First-principles data

NiGe2 (Pnnm) by MS-PBEl => V/N 15.1 Å³/atom
Mg4SSe3 (Pm-3m), -0.8% uniaxial strain along [110] by BLYP => V/N 21.2 Å³/atom
LiZnNO₄ (I-4, #82) by MS-PBEl => V/N 10.8 Å³/atom
BaPbLu₄O₈ (Amm2, #38) by r2SCAN+rVV10 => V/N 14.6 Å³/atom